Calculated properties

Task: estimate the revPBE result for Ag3Cu3Sn2 (space group No. 160).
Answer: electronic DOS in a window of about ±0.2 eV centered on the Fermi energy 0.226 states/eV per atom